When a Zn atom (with a share of the trapped electrons; neighbours O at 1.94, 1.97 and 2.12 Å; nearest metal In at 2.64 Å; 4.17 Å from the defect) at interstitial H (charge -1; as a hydroxyl; nearest metals Zn at 2.2 Å, Zn at 2.4 Å, Zn at 2.5 Å, In at 2.7 Å and In at 2.7 Å) in amorphous InZnO_x (In/Zn = 1/2) is calculated with r²SCAN (remark: a learned potential made the glass; metals trap two of the electrons, and in HSE06 such forms are almost never as stable as charge +1; includes a lasting rearrangement of the glass), the gain of s electrons in the atom's sphere (relative to the same atom without the defect) is 0.06.
We ran rev-vdW-DF2 on SiCl4 adsorbate on the Co/Si-terminated CoSi(100) surface carrying 1.9 C2H5C5H4 per nm² (1.56 nm² cell) (remark: this method missed its lab check on clean surfaces; the clean surface's cell may differ in width) and found that its change in adsorption energy from the clean surface (positive if weaker) is 0.10 eV.